Computed values

(0001)-oriented wurtzite Al₀.₆₇Sc₀.₃₃N between shorted (111)-oriented aluminum electrodes, 8 cation planes thick, ordered alloy with zigzag chains of the rarer cation, fcc Al strained to fit the film, abrupt single-domain model, polarized from bottom to top, with one N vacancy in the layer of cation plane 2 from the bottom, one per 55 Å², neutral cell by r2SCAN+rVV10 (remark: not checked against measurements; an electrode reconstructed) -> formation energy of a vacancy with respect to N₂ at 0 K, without correction 4.53 eV, net electrons gained by the bottom electrode's host atoms from the defect (QTAIM) 0.34, defect-induced Bader electron gain of the top electrode's own atoms 0.04